Calculated properties

[r²SCAN] S substituting for Ru at the Σ3 (111)[11̄0] symmetric tilt grain boundary in CsCl-type RuAl, segregant areal density 3.24 nm^-2: nearest-neighbor S-Ru distance (shortest) = 2.27 Å, nearest-neighbor S-Al distance (shortest) = 2.58 Å, Bader charge q_B of the S impurity = -1.24 e, expansion normal to the boundary relative to the clean boundary = 0.05 Å